First-principles data

C7H16F3NO3S (P-1), at 1 GPa
functional: DD-RSH-CAM
theoretical bandgap: 11.46 eV